Calculated properties

We ran PBE+D3(BJ) on a free-standing 2D crystal of MoReS₄ in Cm (2-layer) and found that its workfunction is 4.43 eV. When HfZrTiSiO₈ in P2 is calculated with DFT (PBE), the me* is 1.00 mₑ. When the (100) surface of In2AsSb in Pmn21 (6.8 Å film) is calculated with DFT (PBE), the CBM depth below vacuum is 4.33 eV. We ran DFT (PBEsol) on Y2Al3GaN6 in P1 and found that its mean separation ⟨d⟩ between gallium and its 4 closest neighbors is 1.952 angstrom. When zinc-blende ZnS is calculated with DFT (PBEsol), the cell length a is 5.355 angstrom, the volumetric mass density is 4.215 g cm⁻³, the nearest-neighbor distance averaged over all atoms is 2.319 angstrom and the mean separation ⟨d⟩ between sulfur and its 4 closest neighbors is 2.319 angstrom. In the lab, ZnS (F-43m) shows a = 5.41 Å (cubic, 300 K) and a density of 4.1 g/cm³ (zinc blende, average for mineral). When a (001) film of PbS (about 12 Å thick) is calculated with optB86b-vdW, the CBM depth below vacuum is 3.23 eV. We ran B3LYP on the (11-20) surface of LiCuS in P63/mmc (5.8 Å film) and found that its CBM depth below vacuum is 2.66 eV. When a neutral carbon interstitial (Cᵢ) in Ti₃WCN in Imm2 (supercell size: 30 atoms) is calculated with r²SCAN+SOC, the density of electronic states g(E) within roughly 0.4 eV on either side of the Fermi level is 0.461 states/eV per atom. When W2SeS3 in Cm is calculated with PET-OMat-S+D3(BJ) (machine-learned potential), the maximum zone-centre vibrational frequency of the computational cell is 421.0 cm^-1 and the mixing enthalpy with respect to R3m WS₂ and R3m WSe₂ is -0.292 meV atom⁻¹. We ran PET-OMat-S (machine-learned potential) on the (112̄0) surface plane of TiMoNH in R3m (8.9-Å-thick slab) and found that its γ_surf is 2.15 J/m2. When the (112̄0) surface plane of Cd₂AsCl in P3m1 (4.4-Å-thick slab) is calculated with DFT (r2SCAN), the CBM depth below vacuum is 3.62 eV. We ran DFT (LDA) on a neutral vacant arsenic site (Va_{As}) (site 1 of 4) in ordered Ga₀.₄Al₀.₆As₀.₈Sb₀.₂ in Cm (supercell size: 30 atoms) and found that its calculated highest occupied to lowest unoccupied eigenvalue gap is 0.000 eV. We ran DFT (PBEsol) on a neutral vacant silicon site (Va_{Si}) (site 9 of 9) in ordered Ge₀.₁Si₀.₉ in Cm (supercell size: 30 atoms) and found that its total magnetization of the cell is 0.088 μB and its maximum atom-resolved spin moment is 0.012 μB. When the (112̄0) surface plane of KO₃Br in R3m (14.8-Å-thick slab) is calculated with HSEsol, the calculated energy band gap is 5.33 eV. We ran RPBE on TaCrMoC₃ in P3m1 (at a (0001) biaxial strain of +1%) and found that its density of electronic states g(E) within roughly 0.4 eV on either side of the Fermi level is 0.475 states/eV per atom, its spin polarisation near the Fermi level is 7.33 % and its maximum atom-resolved spin moment is 1.872 μB. When zinc-blende CdS in F-43m is calculated with hybrid DFT (HSE06), the calculated Eg (direct) is 2.084 eV. Measurements on CdS (F-43m) find a band gap of 2.41 eV (cubic). We ran PBE+D3(BJ) on the (112̄0) surface plane of ordered CdS₀.₆Se₀.₄ in R3m (4.3-Å-thick slab) and found that its ionization energy is 5.82 eV. We ran r²SCAN+D3(BJ) on a sheet of GaS in R-3m (1 layer) and found that its CBM depth below vacuum is 3.48 eV. When iodine at the tellurium position (I_{Te}) (site 3 of 3) in BiTe in P3̄m1 (substituted fraction x = 1/18) is calculated with PET-OMAD-S (machine-learned potential) (remark: doubtful: it includes the strain energy of another functional's geometry), the substitutional energy is -0.04 eV. We ran DFT (PBE) on rhombohedral BiFeO₃ (remark: not the ground state) and found that its density of electronic states g(E) within roughly 0.4 eV on either side of the Fermi level is 0.551 states/eV per atom, its spin polarisation near the Fermi level is -49.64 % and its maximum atom-resolved spin moment is 3.155 μB. Experimentally, it has an ordered moment of 3.8 μB (for Fe, approximate). We ran DFT (PBEsol) on Lu substituting for Sc in ScSbO4 in I-4 (1 in 8) and found that its substitutional energy is 0.08 eV. We ran DFT (PBEsol) on a (100) thin film of GeSiN₂O (thickness ≈ 10 Å, indices referred to the ordered cell, P substituted for the outermost N) and found that its ionization energy is 5.72 eV. We ran r²SCAN+D3(BJ) on a free-standing 2D crystal of SbAsO₄ in P2₁/m (1L nanosheet) and found that its CBM depth below vacuum is 2.70 eV. When La₈Sn₅Pb in I4̄ is calculated with WC, the E_f is -0.76 eV/atom.